tetragonal Hg2SnSe2Te (space group I4/mmm) by PBE -> E_f -0.29 eV/atom
tetragonal TiTaAl2 (space group P4/mmm) by PBE -> E_f -0.31 eV/atom
monoclinic Cu2Mn2AsSb (space group P21/m) by PBE -> E_f 0.07 eV/atom
rhombohedral Mg4Sn2SiGeO12 (space group R3) by r2SCAN+rVV10 -> E_f -2.49 eV/atom